Computed values

Compound, System, Functional, Remark, Lowest formation energy of an interfacial Ir vacancy (against bulk Ir) [eV], Lowest formation energy of an interfacial Ir interstitial (against bulk Ir) [eV]
the coincidence interface of Ir(111) with N-terminated TiN(111), "matched at 16:13 surface cells, rotated by 13.9°, TiN strained by 0.8% and 0.8%", r²SCAN, an idealized interface, 0.70, 0.1